| compound | system | theory | remark | result |
|---|---|---|---|---|
| amorphous indium-gallium oxide (1:5 In:Ga) | Ga atom (bonded to 4 O; 3.18 Å from the defect) at an O vacancy holding one H (charge -1; as H on metal; the missing O was bonded to 1 In and 2 Ga; nearest metals Ga at 1.4 Å, Ga at 1.6 Å, In at 2.4 Å, Ga at 2.9 Å and Ga at 3.4 Å) | DFT-r2SCAN | such values missed their lab check; a learned potential made the glass; metals trap two of the electrons, and in HSE06 such forms are almost never as stable as charge +1 | quadrupole interaction constant C_Q of the ⁷¹Ga nucleus -22.2 MHz; electric field gradient asymmetry parameter 0.47 |
| amorphous indium-gallium oxide (1:2 In:Ga) | Ga atom (bonded to 4 O; 2.84 Å from the defect) at interstitial H (charge +1; as a hydroxyl; nearest metals Ga at 2.3 Å, Ga at 2.7 Å, In at 2.7 Å, Ga at 2.8 Å and Ga at 2.9 Å) | LAK on r2SCAN geometries | such values missed their lab check; a learned potential made the glass; includes a lasting rearrangement of the glass | quadrupole interaction constant C_Q of the ⁷¹Ga nucleus 23.0 MHz |
| amorphous gallium-zinc oxide (5:1 Ga:Zn) | Ga atom (bonded to 4 O; 3.12 Å from the defect) at an O vacancy with one H 2.1 Å away (charge -1; as H on metal; the missing O was bonded to 3 Ga; the metals nearest to the vacant site are Ga at 1.5 Å, Ga at 1.6 Å, Ga at 2.1 Å, Ga at 3.2 Å and Zn at 3.3 Å) | HSE06 on r2SCAN geometries | such values missed their lab check; a learned potential made the glass; metals trap two of the electrons | quadrupole interaction constant C_Q of the ⁷¹Ga nucleus 25.1 MHz |